First-principles data

Bi2InO5 (Pnma); r2SCAN; formation energy -1.30 eV/atom
BaMg2Pt (Cmcm); r2SCAN; shear modulus 21 GPa; Young's modulus 53 GPa
NbSeS (Pnma); r²SCAN+D4; formation energy -1.12 eV/atom
In3GaSb4 (I-42m), interstitial P; a hydrogen-like model (on r²SCAN+rVV10's band mass) (remark: a hydrogen-like estimate); defect's donor level, below the conduction-band bottom 0.00 eV; defect's deepest level, from the nearer band edge 0.00 eV
brucite Mg(OH)2 (P-3m1); HSE06; calculated least direct gap 6.45 eV
Ti3Cu4Al2 (Cmcm), (110) surface; r2SCAN; surface energy 2.01 J/m2
Ba3PdCd3 (C2/m), neutral missing cadmium atom (VCd), cadmium-rich environment; r2SCAN; formation energy 0.78 eV
Ba3CoO5 (I4/mcm); r2SCAN; elongation of the equilibrium shape 1.338; flatness of the equilibrium shape 1; share of the equilibrium shape on its main form of face 43 %; mean surface energy of the equilibrium shape 0.76 J/m²; formation energy of a 5 nm particle -2.305 eV per atom; sphericity of the equilibrium shape 0.93
Ni4Cu3Si (I4/mmm); r2SCAN; volume 10.8 Å³/atom
Cu3Au-type TiZn3(1 1 0) surface; r2SCAN; work function 4.10 eV
Sc5SiSe5 (C2/m), neutral missing selenium atom (VSe); r2SCAN; change of the net moment by a vacancy 0.00 μB
TiMn2B4 (Immm); r2SCAN; density 5.61 g/cm³; energy above competing phases 31 meV/atom; cohesive energy 5.84 eV/atom; states at Fermi level 0.26 per eV per atom
Gd3VO6 (Cmc2_1); HSE06; calculated band gap 3.04 eV
Ce2Rh3Bi5 (Cmc2_1); r2SCAN (remark: the magnetic order is undecided); largest atomic moment 1.07 μB; magnetisation 0.01 T; size of the spin polarisation at Fermi level 29 %
MgRh2Ge (Fm-3m); r2SCAN; net magnetic moment 0.00 μB/atom
Cu6TaVS8 (P-4m2), Ni on Cu's site; r²SCAN, against HSE06's band edges; defect's donor level, below the conduction-band bottom 1.68 eV; defect's deepest level, from the nearer band edge 0.73 eV; defect's acceptor level, above the valence-band top 1.43 eV; defect's classical barrier to capture 7.24 eV; peak energy of the acceptor's emission 1.37 eV